formula; system; method; remark; result
AgCl(100); reaction Ag(py)* + pyridine(g) → Ag(py)2* (py = pyridine) at a top Ag atom (originally bonded to 4 Cl), 1.81 nm² cell; rev-vdW-DF2//r2SCAN+rVV10; "not checked against measurements; a state may be metastable; the whole slab distorted, so it may not be the real surface"; ΔE_rxn for the ligand-uptake step -0.78 eV
amorphous HfO₂ with a surface fluorine density of 6.7 nm⁻²; "C atom (bonded to H, 2 C and Hf; one of 5 alike) of intact adsorbed HfCp(NMe2)3, at a coverage of 0.84/nm²"; PBEsol ΔSCF on r2SCAN+rVV10 geometries; "its lab check passed, but had no case like this; one small patch, and a learned potential made the glass; the surface is metastable, as it has a lower form"; C 1s core-level binding energy (CLBE, from the surface's pre-adsorption vacuum level, aligned to one measured peak) 290.74 eV